formula, symmetry, system, functional, remark, result
NaTlIn2Cl4, P2/m, -, TASK, doubtful, hole effective mass (harmonic mean over directions) 0.473 mₑ
RhYLaGe, Amm2, -, GGA-PBEsol, -, lowest optical-branch frequency at the BZ center (negative for an imaginary mode) 34.23 1/cm; electron-phonon coupling parameter 1.021; electronic MFP λ_e (T = 300 K) 1.879 nm
HgMg4Se2Te3, Imm2, using the Mg4MnSe2Te3 cell parameters, TASK, -, calculated electronic band gap 2.3 eV
ZnYSbO, P4/nmm, -, GGA-PBEsol, doubtful: the gap is so narrow that the bands may be inverted, hole effective mass (harmonic mean over directions) 0.301 mₑ